First-principles data

With r²SCAN, we obtain for interstitial iodine in Ni3Si [#221] (most stable site, I takes a site of Si and pushes that atom out, I next to 12 Ni, host Ni/Si displaced off the lattice sites) a nearest I–Ni separation of 2.42 angstrom, an I–vacancy distance (vacancy on the nearest ideal Si site) of 0.02 angstrom and a distance from I to the nearest Ni vacancy of 4.2 angstrom.